Simulation summary

| formula | symmetry | system | functional | remark | result | experiment |
|---|---|---|---|---|---|---|
| monoclinic Mg1 Se3 Te2 Zn4 | No. 8 | - | DFT (LDA) | doubtful: it includes the strain energy of another functional's geometry | formation energy -0.64 eV/atom | - |
| tetragonal Al1 B1 N2 | No. 115 | Pb_Al defect, site fraction 1/8 | DFT-PBE | doubtful: it includes the strain energy of another functional's geometry | energy of substitution 9.07 eV | - |
| rock-salt ZrN(001) surface | No. 225 | 9.1 Å slab | PW91 | - | density of states within about 0.2 eV of the Fermi energy 0.435 states/eV per atom | - |
| rutile HfO2 | P42/mnm | N substituting for O, 25% N | DFT-r2SCAN | - | computed width of the largest electronic gap close to E_F 1.711 eV; computed energy gap between occupied and unoccupied states 0.749 eV | undoped HfO2 (monoclinic, P21/c): band gap = 5.7 eV |
| rock-salt TaC(110) surface | - | 14.1 Å slab | DFT-r2SCAN | - | density of states within about 0.2 eV of the Fermi energy 0.356 states/eV per atom | - |
| orthorhombic Si6 Ta2 W1(001) surface | No. 21 | 19.7 Å slab | DFT-PBE | - | work function Φ 4.09 eV | - |
| tetragonal Ag1 Br1 Cl5 In1 Rb2 | No. 107 | - | DFT-PBEsol | doubtful | harmonic mean of the directional hole effective masses 0.524 m_0 | - |
| Al3InO6 | R3 | - | SevenNet-l3i5 (machine-learned potential) | - | polycrystalline transverse sound velocity 4.605 km/s; θ_D^el 715.1 K | - |
| tetragonal KCuH3 | I4/mcm, #140 | K-site Rb, 1 in 8 | DFT-r2SCAN | - | energy of substitution 0.16 eV | - |
| cubic Al3 Zn1(111) surface | No. 221 | 7.0 Å slab | DFT-PBEsol | - | work function Φ 4.12 eV | - |
| monoclinic Ag2 Al1 Cu1(010) surface | No. 8 | 5.9 Å slab | DFT-PBEsol | - | surface energy σ 1.35 J/m² | - |
| tetragonal Ga2 N5 Sc3 | No. 139 | - | DFT-PBE | - | mean atomic volume 10.9 A^3/atom | - |
| In3GaTe2Se2 | P3m1 | neutral Se-on-Te antisite (next to 3 In), 32-atom cell, from the pure elements | SevenNet-l3i5+D3(BJ) (machine-learned potential) | - | E_form -0.53 eV | - |
| wolframite InTaO4(010) surface | - | 5.8 Å slab | DFT-PBEsol | - | conduction band minimum below the vacuum level 4.34 eV | - |
| C54 TiGe2 | Fddd | Ta substituting for Ti, 25% Ta | DFT-r2SCAN | - | cell parameter a 5.030 Å; b-axis lattice constant 8.627 Å; c-axis lattice parameter 8.772 Å; mean dopant–neighbour distance over the 10 closest atoms 2.795 Å; relative change in mean atomic volume 0.295 % | - |
| orthorhombic Ba1 Fe2 S3(110) surface | No. 63 | 20.3 Å slab | DFT-PBE | doubtful | density of states within about 0.2 eV of the Fermi energy 0.590 states/eV per atom | - |